DFT results

1. MgVP₂O₇ (space group P2₁/c): r2SCAN+U average QTAIM charge of Mg 1.78 e, average QTAIM charge of V 1.60 e, average QTAIM charge of P 3.90 e, average QTAIM charge of O -1.60 e
2. La₂CoCu intermetallic (space group P4/mmm): r2SCAN average QTAIM charge of La 1.15 e, average QTAIM charge of Co -1.19 e, average QTAIM charge of Cu -1.10 e
3. Sr2(HF)2(HF2)2(PF6)F (space group P4122): r2SCAN average QTAIM charge of Sr 1.77 e, average QTAIM charge of P 4.01 e, average QTAIM charge of H 0.75 e, average QTAIM charge of F -0.81 e
4. LuMoO₄Br (space group P1̄): r2SCAN average QTAIM charge of Lu 2.26 e, average QTAIM charge of Mo 2.78 e, average QTAIM charge of O -1.08 e, average QTAIM charge of Br -0.70 e
5. NpO2(SO4) (space group P21/c): r2SCAN+U average QTAIM charge of Np 3.01 e, average QTAIM charge of S 4.14 e, average QTAIM charge of O -1.19 e
6. SnS (space group R3m): r2SCAN+rVV10 average QTAIM charge of Sn 1.04 e, average QTAIM charge of S -1.04 e
7. BaTb2Mn2O7 (space group C2/m): r2SCAN+U average QTAIM charge of Ba 1.56 e, average QTAIM charge of Tb 2.17 e, average QTAIM charge of Mn 1.77 e, average QTAIM charge of O -1.35 e
8. Sc₂InSi (scandium indium silicide) (space group Amm2): r2SCAN average QTAIM charge of Sc 1.48 e, average QTAIM charge of In -1.31 e, average QTAIM charge of Si -1.66 e
9. Hf₂Zr₃Al intermetallic (space group Pmc2₁): r2SCAN average QTAIM charge of Hf -0.15 e, average QTAIM charge of Zr 0.43 e, average QTAIM charge of Al -0.99 e
10. K2NaInF6 (space group Fm-3m): r2SCAN average QTAIM charge of K 0.91 e, average QTAIM charge of Na 0.90 e, average QTAIM charge of In 2.17 e, average QTAIM charge of F -0.81 e
11. C2H7K2NO13V2 (space group P-1): r2SCAN+U+rVV10 average QTAIM charge of K 0.89 e, average QTAIM charge of V 2.24 e, average QTAIM charge of C 1.02 e, average QTAIM charge of O -0.78 e, average QTAIM charge of N -1.17 e, average QTAIM charge of H 0.43 e
12. LaCuAl₄ intermetallic (space group Cmcm): r2SCAN average QTAIM charge of La 1.16 e, average QTAIM charge of Cu -2.67 e, average QTAIM charge of Al 0.38 e
13. ordered Ba₁.₅Sr₁.₅SbN (space group P6₃/mmc): r2SCAN+rVV10 average QTAIM charge of Ba 1.21 e, average QTAIM charge of Sr 1.39 e, average QTAIM charge of Sb -2.00 e, average QTAIM charge of N -1.91 e
14. Zr5Ge2 (space group C2/c): r2SCAN average QTAIM charge of Zr 0.82 e, average QTAIM charge of Ge -2.05 e
15. CaCo(AsO4)F (space group C2/c): r2SCAN+U average QTAIM charge of Ca 1.67 e, average QTAIM charge of Co 1.50 e, average QTAIM charge of As 2.80 e, average QTAIM charge of O -1.29 e, average QTAIM charge of F -0.80 e
16. La₂MnIr₄P₃ (lanthanum manganese iridium phosphide) (space group P4̄m2): r2SCAN average QTAIM charge of La 1.59 e, average QTAIM charge of Mn 0.73 e, average QTAIM charge of Ir -0.75 e, average QTAIM charge of P -0.30 e